{"compound": "gallium zinc oxide (amorphous, 2 Ga per 1 Zn)", "system": "O atom (neighbours Ga at 1.84 Å (which has 3 O), Ga at 1.88 Å (4 O), Ga at 1.93 Å (5 O); 2.86 Å from the defect) at an O vacancy holding one H (charge 0; as H on metal; the missing O was bonded to 2 Ga and 1 Zn; nearest metals Ga at 1.8 Å, Zn at 2.0 Å, Ga at 2.4 Å, Ga at 2.6 Å and Zn at 3.2 Å)", "method": "r²SCAN", "remark": "not checked against measurements; a learned potential made the glass; it may ionize in a larger cell; this form is never the stable one in HSE06", "Fermi contact coupling A_iso of ¹⁷O [MHz]": -43.0, "smallest-magnitude ¹⁷O A-tensor principal component [MHz]": -33.5, "principal value of A(¹⁷O) with the second-largest magnitude [MHz]": -33.8, "largest-magnitude principal value of the ¹⁷O hyperfine tensor [MHz]": -61.6}
{"compound": "In-Ga-Zn oxide (amorphous, 2:1:2 metal atomic ratio)", "system": "O atom (neighbours Ga at 1.83 Å (which has 3 O), Zn at 1.96 Å (4 O), In at 2.12 Å (5 O); 3.17 Å from the defect) at an O vacancy holding one H (charge 0; as H on metal; the missing O was bonded to 2 Ga and 1 Zn; nearest metals Ga at 1.7 Å, Zn at 1.9 Å, Ga at 2.3 Å, Zn at 3.0 Å and In at 3.4 Å)", "method": "LAK on r2SCAN geometries", "remark": "not checked against measurements; a learned potential made the glass; it may ionize in a larger cell; this form is never the stable one in HSE06", "Fermi contact coupling A_iso of ¹⁷O [MHz]": -65.6, "smallest-magnitude ¹⁷O A-tensor principal component [MHz]": -56.1, "principal value of A(¹⁷O) with the second-largest magnitude [MHz]": -56.8, "largest-magnitude principal value of the ¹⁷O hyperfine tensor [MHz]": -83.7}
{"compound": "amorphous InGaZnO4 of low density (5.24 g/cm³)", "system": "O atom (neighbours Zn at 1.98 Å (which has 4 O), Zn at 1.99 Å (4 O), In at 2.20 Å (3 O), In at 2.30 Å (6 O); 5.43 Å from the defect) at an O vacancy holding one H (charge 0; as H on metal; the missing O was bonded to 2 Ga and 1 Zn; nearest metals Zn at 1.8 Å, Ga at 2.0 Å, Ga at 2.8 Å, Ga at 3.7 Å and Ga at 4.0 Å)", "method": "r²SCAN", "remark": "not checked against measurements; a learned potential made the glass; this form is never the stable one in HSE06", "Fermi contact coupling A_iso of ¹⁷O [MHz]": -75.0, "smallest-magnitude ¹⁷O A-tensor principal component [MHz]": -64.0, "principal value of A(¹⁷O) with the second-largest magnitude [MHz]": -64.0, "largest-magnitude principal value of the ¹⁷O hyperfine tensor [MHz]": -97.0}
{"compound": "In-Ga-Zn oxide (amorphous, 1:1:2 metal atomic ratio)", "system": "O atom (neighbours Ga at 1.88 Å (which has 3 O), Ga at 1.88 Å (4 O), In at 2.17 Å (4 O); 5.83 Å from the defect) at an O vacancy (charge +1; the missing O was bonded to 2 Ga and 1 Zn; nearest metals Ga at 1.9 Å, Zn at 2.3 Å, Ga at 2.4 Å, Zn at 3.1 Å and Ga at 3.5 Å)", "method": "HSE06 on r2SCAN geometries", "remark": "not checked against measurements; a learned potential made the glass; this form is never the stable one in HSE06", "Fermi contact coupling A_iso of ¹⁷O [MHz]": -111, "smallest-magnitude ¹⁷O A-tensor principal component [MHz]": -101, "principal value of A(¹⁷O) with the second-largest magnitude [MHz]": -101, "largest-magnitude principal value of the ¹⁷O hyperfine tensor [MHz]": -131}